## charge-compensated La/Gd co-doped polar orthorhombic ZrO2 (Pca2_1) with La on 6.25% and Gd on 6.25% of cation sites and vacancies on 3.12% of O sites, stress-free, one quasi-random Zr28La2Gd2O62 cell, single domain, axis 1 the long one and 3 along the polarization as counted from fluorite
r2SCAN results
remark: not checked against measurements; the polar phase is strongly distorted
31 component of the piezoelectric stress tensor e: 0.32 C m⁻²
32 component of the piezoelectric stress tensor e: -0.78 C m⁻²
15 component of the piezoelectric stress tensor e: 0.10 C m⁻²
24 component of the piezoelectric stress tensor e: 0.93 C m⁻²

## polar orthorhombic Hf0.5Zr0.5O2 (space group Pca2_1) with 12.5% of the cations replaced by Al and 12.5% by Ta, stress-free, one quasi-random Hf12Zr12Al4Ta4O64 cell, single domain, axis 1 the long one and 3 along the polarization as counted from fluorite
r²SCAN+rVV10 results
remark: not checked against measurements
31 component of the piezoelectric stress tensor e: -3.46 C m⁻²
32 component of the piezoelectric stress tensor e: -2.05 C m⁻²
15 component of the piezoelectric stress tensor e: -0.58 C m⁻²
24 component of the piezoelectric stress tensor e: 0.52 C m⁻²